Simulation summary

HfZrPd4Zn2 (P4/mmm) was studied in DFT-r2SCAN, where its formation energy equals -0.67 eV/atom.
Within DFT-r2SCAN, Cs2LaU3O12 (R-3m) is found to have a formation energy of -3.06 eV/atom.
YZrPt (Pnma) was studied in DFT-r2SCAN, where its formation energy equals -0.97 eV/atom.
Within r²SCAN+rVV10, SnSbTe2 (P4/mmm) is found to have a formation energy of -0.10 eV/atom.
SrPaO2N (I4/mcm) was studied in DFT-r2SCAN, where its formation energy equals -2.98 eV/atom.
BiAtBr4 (C2/c) was studied in r²SCAN+rVV10, where its formation energy equals -0.54 eV/atom.
Fr2AgCl5 (I4mm) was studied in r²SCAN+rVV10, where its formation energy equals -1.41 eV/atom.
Ti2VTe6 (C2/m) was studied in r²SCAN+rVV10, where its formation energy equals -0.71 eV/atom.
Y2ZrIn (P4/mmm) was studied in DFT-r2SCAN, where its formation energy equals -0.24 eV/atom.
K3WF7 (Cm) was studied in r²SCAN+U, where its formation energy equals -2.97 eV/atom.
Within DFT-r2SCAN, Ca4IrIn (P-1) is found to have a formation energy of -0.44 eV/atom.
Within DFT-r2SCAN, CaNi5Zn7 (Imm2) is found to have a formation energy of -0.25 eV/atom.